Calculated properties

Ag₄Ge₂Te₅S [No. 8] | hybrid DFT (HSE06) | formation enthalpy: -0.16 eV per atom